Computed values

1. O6RbScTi2 [C2/c]: r2SCAN + SOC valence spin splitting 0.00 meV, valence spin splitting coefficient α 0.00 eV Å, conduction spin splitting 0.00 meV, conduction spin splitting coefficient α 0.00 eV Å